Calculated properties

According to a mean-field microkinetic model on optB88-vdW//rev-vdW-DF2 (worse than guessing on published processes), three-reactant thermal ALD of tungsten on the W(110) facet, with a W(C6H6)2 dose, then an O3 dose, then a H2 dose (doses: 10 Pa for 2 s then 100 Pa for 10 s then 100 Pa for 10 s, with 5 s purges) (remark: this model missed its lab check; the model has no sink for the precursor's carbon, so any that stays limits growth; saturation is unsure, as dense layers rebuild the surface; self-limited growth) has a net W gain per ALD cycle at a substrate temperature of 400 °C of 1.9 atoms/nm².